DFT results

DFT (PBEsol) predicts that BaHfO₆SrTi in P4/nmm (remark: without LO-TO splitting) has a top optical phonon of 885 cm-1.